Simulation summary

| formula | space group | functional | V/N [Å^3/atom] |
|---|---|---|---|
| Hg4PbS3Se2 | Imm2, orthorhombic | PET-MAD-S 1.6 (machine-learned potential) | 29.3 |
| MgSe2Zn | P3m1, trigonal | DFT-PBEsol | 24.3 |